Compound  Space group  Theory  Result
Ti$_{2}$CO  I4$_{1}$/amd  r²SCAN  density 5.16 g/cm³; energy above competing phases 26 meV/atom; cohesive energy 6.89 eV/atom; states at Fermi level 0.38 per eV per atom
GdCu5  P6/mmm  GGA-PBE  bulk modulus 106 GPa